gold trichloride [No. 14], at 2 GPa / r2SCAN+D3(BJ) / CBM effective mass 1.98 m0
Mg2NiCu [Fm-3m] / EAM (force field) / elastic stiffness coefficient c11 74.61 GPa / elastic stiffness coefficient c12 82.81 GPa / elastic stiffness coefficient c44 50.45 GPa
MoZrTi2O8 [P422], at 3 GPa / CHGNet 0.3.0 (machine-learned potential) / cell volume per atom 10.6 Å3/atom
Br6PdTe2 [No. 2] / r2SCAN+D3(BJ) / shear modulus (VRH average) 5.02 GPa / Young's modulus (Voigt–Reuss–Hill average) 13.14 GPa / isotropic Poisson ratio (VRH) 0.308